Simulation summary

a-InGaZnO₄ with 6.9 surface OH sites per nm², band of the O-H stretch of weakly hydrogen-bonded OH bonded to Ga and In (one mode per cell) at the reacting site before the step O-H* + O-Si(SiCl3)Cl2* → (O)2Si(SiCl3)Cl* + HCl (earlier: Si2Cl6 binds at O-H and loses Cl as HCl; SiCl3 = trichlorosilyl), in-plane cell area of 1.2 nm² by r2SCAN+rVV10 (remark: one small patch, and a learned potential made the glass) → average bond length for the stretching mode 0.967 Å, k∥ (Cartesian, interatomic, along the bond) 47.2 eV/Å², H···Cl hydrogen-bond length 2.52 Å
wurtzite GaN (P63mc), Fe on Ga's site next to interstitial N, charge -1, spin 3/2, about Cs symmetry, nucleus: Ga with 5 N at 1.92 to 2.03 Å, 3.17 Å from the atom with the most spin by HSE06 (remark: the isotropic part lacks core polarization) → ⁶⁹Ga A-tensor eigenvalue of least magnitude 12.7 MHz, ⁶⁹Ga principal hyperfine coupling constant (second largest in magnitude) 14.5 MHz, ⁶⁹Ga principal hyperfine coupling constant (largest in magnitude) 16.5 MHz
amorphous Ga-Zn oxide (Ga:Zn = 2:1), O atom (bonded to 3 Ga; 3.70 Å from the defect) at an O vacancy (charge +2; the missing O was bonded to 2 Ga and 2 Zn; nearest metals Ga at 2.2 Å, Zn at 2.4 Å, Ga at 2.4 Å, Zn at 2.7 Å and Zn at 2.8 Å) by r2SCAN (remark: such values missed their lab check; a learned potential made the glass) → ¹⁷O quadrupole coupling C_Q (eQV_zz/h) 5.35 MHz, ηQ 0.27
clean Al(111), C atom (in C3H9Si; bonded to 3 H and Si; one of 3 alike) of the adsorbed product of the step SiHMe3 → SiMe3* + H*, at a coverage of 0.91/nm² by PBEsol ΔSCF on r2SCAN+rVV10 geometries (remark: not checked against measurements; the product may have lower forms) → core-level C 1s binding-energy shift (relative to C bonded to 3 H and Si in gaseous SiHMe3, after adding the adsorbate-free surface's work function) -1.85 eV
amorphous InGaZnO_x (In/Ga/Zn molar ratio 2/1/3), O atom (neighbours Ga at 1.88 Å (which has 4 O), In at 2.18 Å (5 O), In at 2.25 Å (4 O), In at 2.34 Å (5 O); 2.6 Å from the defect) at an O vacancy (charge 0; the missing O was bonded to 3 In; nearest metals In at 1.9 Å, In at 2.0 Å, In at 2.6 Å, Ga at 2.7 Å and Ga at 3.2 Å), convolved with a 1 eV broadening function, energies calibrated on the observed peak of ZnO by LAK with a full core hole on r2SCAN geometries (remark: such values missed their lab check; a learned potential made the glass) → oxygen K-edge photoabsorption onset (defined by σ reaching 0.25 Mb) 531.40 eV, absorption-weighted mean photon energy ⟨E⟩ at the O K edge from 528 to 548 eV 538.34 eV, O K-edge XANES peak energy (peak 1 of 4) 533.2 eV, absorption peak position E_peak at the O K edge (peak 2 of 4) 536.1 eV, oxygen K-edge NEXAFS peak position (3rd peak out of 4) 539.4 eV, energy position of peak 4 of 4 in the O K-edge X-ray absorption near-edge structure 545.6 eV
first transition state in the aqueous cleavage of the Si-O bond of Si(OH)3-OB(OH)3⁻ (a cluster model of borosilicate glass) by two HF, 3 further explicit waters, etchant at 1 mol/L, its parts already together, associative path; at this point: Si-F forms by ωB97M-V/SMD//B3LYP-D4 → bond order (Wiberg) of the Si–O linkage to the departing fragment 0.72, intrinsic atomic orbital (IAO) charge on the Si center 1.90 e, IAO-derived partial atomic charge on the O being displaced -0.90 e, Wiberg bond index of the forming Si–F bond 0.25
Al₂SiO₅ (amorphous), reaction Si-O + HCl → Si-Cl + H-O of one molecule with one Si-O bond, one reaction site chosen for a low transition state: 1.57 Å bond, attacked Si 4-fold coordinated by O, leaving O linked to 1 Si and 1 Al at 134° from the bond by transition-state theory on r2SCAN+rVV10 (remark: not checked against measurements; a learned potential made the glass; other bonds change too; may be several orders of magnitude too high; the search is unsure in glasses with a metal; the attacked bond doesn't fully break; includes a lasting rearrangement of the glass; no tunnelling or back reaction) → log10 of the reaction rate per bond in s⁻¹ at 25 °C, in equilibrium with the gas at 1 bar -11.3
chlorinated m-HfO₂(-111) with 2.3 singly coordinated and 6.9 bridging Cl per nm², recoil ejection of O from the surface, 13.65 eV primary knock-on atom O, 3.14 Å deeper than the outermost atom, 4 O–Hf bonds to the slab, directed along the normal toward vacuum, 1.31 nm² cell, 0 K, one simulation by r2SCAN molecular dynamics → restoring force on O at 40.7 fs 0.74 eV/Å, restoring force on O at 49.42 fs 1.36 eV/Å, restoring force on O at 57.36 fs 0.94 eV/Å, restoring force on O at 67.59 fs -0.44 eV/Å, restoring force on O at 77.73 fs 0.03 eV/Å, restoring force on O at 87.86 fs 0.15 eV/Å
V_Ga close to the coherent Al₀.₂₅Ga₀.₇₅N/GaN(0001) heterointerface, Al₀.₂₅Ga₀.₇₅N strained to GaN, GaN side of interface 2, the N-face (000-1) of GaN facing Al₀.₂₅Ga₀.₇₅N, 1.6 Å in, 4 N neighbours by r2SCAN (remark: one site in one model; the same calculation in HSE06 missed its lab check) → 0/-1 trap level above the GaN valence band edge 0.90 eV, -1/-2 trap level above the GaN valence band edge 1.33 eV, -2/-3 trap level above the GaN valence band edge 1.75 eV
As solute at the Σ5(310)[001] STGB in bcc Mo, one segregated atom for every 0.78 nm² of boundary by PBEsol (remark: only its sign in r2SCAN was checked against measurements) → Rice-Wang strengthening energy per solute atom (positive = strengthening, negative = embrittling), solute in its most stable site on either fracture surface -2.18 eV
reaction Rh(CH2CHCHCH2)(Cp)* + O* → Rh(CH2CHCCH2)(Cp)* + OH* on Rh(211) precovered with 7.9 O per nm², in-plane cell area 1.78 nm² by optB88-vdW//rev-vdW-DF2 (remark: the same calculation in rev-vdW-DF2 missed its lab check on clean surfaces' barriers; the layer rearranges into a higher form than its reference, and a lower one may exist; the barrier may be too high, as the path starts above the reactants' lowest state) → activation energy relative to the separately adsorbed reactants 1.76 eV
reaction of 1,3-cyclohexadiene (chd*) to cyclo[CH₂CHCHCHCHCH]* + H* on CH₂CHCH₂-covered Ir(111) with 2.9 CH₂CHCH₂ per nm², 1.03 nm² cell, chd: 1,3-cyclohexadiene by r2SCAN+rVV10//rev-vdW-DF2 (remark: the same calculation in rev-vdW-DF2 missed its lab check on clean surfaces' barriers; the layer rearranges into a higher form than its reference, and a lower one may exist; any barrier to entering the layer is left out) → transition-state energy referenced to the vapor-phase reactant -1.68 eV
hydroxylated α-cristobalite SiO₂(101) (single silanols, 4.9 OH/nm²), band of the bend of OH bonded to Si (mixed with the antisymmetric Al-O stretch of OH bonded to Al; the lower in wavenumber of 2 such; one mode per cell) at the reacting site before the step Al-O-H* + Hf(NMe2)4 → Al-O-Hf(NMe2)3* + HNMe2 (earlier: AlMe3 monomer binds at O-H and loses Me as CH4, then H2O replaces the grafted group's Me with OH, releasing CH4 (twice)), in-plane cell area of 1.6 nm² by r2SCAN+rVV10 (remark: such values missed their lab check in r2SCAN+rVV10; less sure, as it couples to atoms that were held) → harmonic vibrational wavenumber ν̃ 840 cm^-1
a-Ga₂O₃, Ga atom (bonded to 5 O; 3.32 Å from the defect) at an O vacancy with one H 2.5 Å away (charge -1; as H on metal; the missing O was bonded to 3 Ga; the metals nearest to the vacant site are Ga at 1.1 Å, Ga at 1.6 Å, Ga at 2.5 Å, Ga at 3.1 Å and Ga at 3.4 Å) by r2SCAN (remark: such values missed their lab check; a learned potential made the glass; metals trap two of the electrons) → NQCC C_Q for Ga-71 -14.8 MHz, ηQ 0.52
h-BN (P63/mmc), Al on B's site, net spin 0 μB at charge 0 and 1 μB at charge -1 by DD-r2SCAN (remark: one charge is never the lowest (negative U)) → total mass-weighted distortion ΔQ (0/-1) 5.46 amu^½ Å, maximum ionic displacement between the 0 and -1 charge states 0.61 Å
amorphous In-Ga-Zn oxide (In:Ga:Zn = 3:2:1), O atom (neighbours Ga at 1.91 Å (which has 5 O), In at 2.12 Å (6 O), In at 2.22 Å (6 O), In at 2.45 Å (6 O)), defect-free, quenched sample 7, 1 eV broadening, energy scale calibrated to ZnO's measured peak by r2SCAN with a full core hole (remark: such values missed their lab check; a learned potential made the glass) → oxygen K-edge photoabsorption onset (defined by σ reaching 0.25 Mb) 531.56 eV, absorption-weighted mean photon energy ⟨E⟩ at the O K edge from 528 to 548 eV 538.76 eV, O K-edge XANES peak energy (peak 1 of 3) 533.1 eV, absorption peak position E_peak at the O K edge (peak 2 of 3) 535.6 eV, oxygen K-edge NEXAFS peak position (3rd peak out of 3) 538.0 eV
hydroxylated monoclinic ZrO2(-111), with 4.5 bridging OH per nm², Mg atom (bonded to 5 C, and to 2 O of the surface) of intact adsorbed MgCp2, coverage 0.75 per nm² by HSE06 ΔSCF on r2SCAN+rVV10 geometries (remark: its lab check passed, but had no case like this; partly dissociated, with a bond stretched by over 18%; its calibration, in a metal, may not carry over; a bond of the surface opens) → Mg 2p3/2 BE (vs. E_vac of the adsorbate-free surface, one-point calibration to experiment) 54.91 eV
HfSiO₄ (I4₁/amd), Taᵢ by r2SCAN (remark: the spin is unsure; a lower state may be missing) → unpaired-electron count n_unp at a net charge of +5 0.0, unpaired-electron count n_unp at a net charge of +4 1, unpaired-electron count n_unp at a net charge of +2 1, unpaired-electron count n_unp at a net charge of 0 1, unpaired-electron count n_unp at a net charge of -1 0.0, unpaired-electron count n_unp at a net charge of -2 1
cubic La2O3 (Ia-3), Nb on La's site, on the 24d site with 6 O neighbours at a mean 2.45 Å by DD-RSH-CAM (remark: a charge may not be stable) → emission FWHM at room temperature for hole capture in charge state +1 0.77 eV
neutral complex [Ru(C₂H₃O₂)₂(H₂O)₄] in water, octahedral, singlet, ligand bound by 2 carboxyl O; ligand, in any protonation state: acetate by ωB97M-V/SMD//B3LYP-D4 with no outer waters → lowest Ru–O(carboxyl) Wiberg bond index 0.35, greatest Wiberg BO of any Ru–O(carboxy) bond 0.36, Ru–Ow Wiberg bond index (min) 0.25, WBI_max(Ru–OH₂) 0.31
unpassivated diamond (100) 2×1 with symmetric dimers, N atom (in C8H23HfN4; bonded to 2 C and Hf; N-C 1.45 to 1.46 Å, N-Hf 2.07 Å; one of 2 alike) of reacted Hf(NMe2)4 (split into C8H23HfN4 (on C) and H (on C)), at a coverage of 0.99/nm² by r2SCAN+rVV10 (remark: other products may be lower) → height above the topmost non-hydrogen atom of the adsorbate-free surface 2.6 Å
amorphous InGaZnO_x (In/Ga/Zn molar ratio 2/3/1), Zn atom (neighbours O at 1.91, 1.97, 2.01 and 2.05 Å; nearest metal Ga at 2.85 Å; 1.71 Å from the defect) at an O vacancy (charge +2; the missing O was bonded to 1 In, 1 Ga and 1 Zn; nearest metals Zn at 1.7 Å, Ga at 1.9 Å, In at 2.3 Å, Ga at 3.5 Å and Ga at 3.8 Å) by r2SCAN (remark: such values missed their lab check; a learned potential made the glass) → C_Q(⁶⁷Zn) -25.0 MHz, ηQ 0.59
initially adsorbate-free β-Si₃N₄(0001) surface in a rearranged configuration, carrying adsorbed Cl at 5.3/nm², removal of one surface atom as SiCl4(g), surface area of 1.50 nm² per cell by RPBE//r2SCAN+rVV10 (remark: not checked against measurements; a rebuilt layer, which a real surface needn't reach; an upper bound) → energy required for removal at the least strongly held site found, any ligands being taken from the surface 5.49 eV
HfZrO₄ (Pc), C_O-Hᵢ associate, at an O site coordinated by 2 Hf and 1 Zr (mean distance 2.11 Å), magnetic moment 1 μB in charge state +2 and 0 μB in charge state +1, metastable configuration in charge state +1 by HSE06 (remark: it has rearranged away from the named sites; one charge is never the lowest (negative U)) → (2+/1+) double donor level above the valence band 2.37 eV, (2+/1+) double donor level below the conduction band 3.24 eV
the reaction SiH3N(CH3)2* → N(CH3)2* + SiH3* on Si-terminated tetragonal WSi2(112) precovered with 9.6 CO per nm², 1.24 nm² cell by harmonic transition-state theory on RPBE//rev-vdW-DF2 (remark: the layer has a lower arrangement that the search missed; the surface itself rearranges; counts from the reactant's rearranged layer; the top may be too high, as its layer is in a higher form than the reactant's; the search may have missed a lower arrangement of the layer; may include a further rebuilding of the surface; the layer is metastable; may be too fast, as any rise to the separated fragments isn't counted) → log10(reaction probability per collision from the gas) at 300 °C, site blocking by the layer ignored -23.7
Zn₂SnO₄ (P₄₁₂₂) doped with 1.5×10^21 cm^-3 Mo on Zn sites (6.25% substitution), periodic neutral impurity centers, 6 O in the first coordination shell, pristine r2SCAN lattice vectors, non-SOC calculation by r2SCAN (remark: not checked against measurements) → magnetic moment per impurity atom 3.01 Bohr magnetons, Mo local moment 2.50 Bohr magnetons, magnetic moment on the atoms neighboring Mo 0.13 Bohr magnetons
SiI₃N(CH₃)₂(ads) → N(CH₃)₂(ads) + SiI₃(ads) on HfSi(210) (Si termination, cell axes b < c < a) by rev-vdW-DF2 (remark: not checked against measurements; an adsorbate has partly split) → ΔEr (each adsorbed species calculated separately) -0.53 eV
interstitial O near the interface of amorphous HfO2 on amorphous InGaZn4O7, 0.5 Å into the amorphous InGaZn4O7 from interface 1, bonded to 2 O at charge +2, bonded to 2 Hf + 1 Zn at charge -2 by HISS (remark: one site in one model; includes a wider rearrangement of the stack; the defect moves or rebonds away from this site; the same calculation in HSE06 missed its lab check) → (0/-2) charge transition level above the a-InGaZn₄O₇ VBM 2.54 eV
AlAs (F-43m), sulfur on the arsenic sublattice at the As-core 30° Shockley partial dislocation, Burgers vector 1/6⟨112⟩, line along ⟨110⟩, glide plane (111), core structure: glide set, with its core atoms paired along the line, one defect per 16.1 Å of line by dielectric-dependent r2SCAN hybrid on r2SCAN geometries (remark: the same calculation in r2SCAN missed its lab check in Si; includes the potential of a charged line, which depends on the cell) → dislocation binding energy with the Fermi level at the middle of the band gap, positive if attractive, defect charge +1 in the bulk and -1 at the dislocation core 1.18 eV
decomposition of adsorbed Al(CH₃)₂Cl to adsorbed Al(CH₃)Cl and CH₃ over Al/Ni-terminated NiAl(110) with 22.4 preadsorbed nickel atoms per square nanometer, in-plane cell area 0.94 nm² by rev-vdW-DF2 (remark: this method missed its lab check on clean surfaces' barriers; the surface itself rearranges; the program warned about an electronic state; the layer rearranges into a higher form than its reference, and a lower one may exist) → intrinsic activation energy of the surface step, from the adsorbed reactant 0.11 eV
protonolysis reaction SiF₄(g) + HBr(g) → SiBrF₃(g) + HF(g) by ωB97X-D3(BJ) → Si-Br distance (new bond, first product) 2.16 Å, BO_Mayer(Si–Br) of the new bond in product 1 1.27, Si Hirshfeld charge (first product) 0.56 e, H-F bond length in the second product (bond formed by the reaction) 0.93 Å, Mayer bond index for the H-F bond formed in the second product 0.97
BAs (F-43m) with Te on 1.56% of the As sites (5.7×10²⁰ cm⁻³), periodic array of neutral dopants, at the undoped r2SCAN lattice, no spin-orbit coupling by LAK on r2SCAN geometries (remark: not checked against measurements) → εF − εc 0.183 eV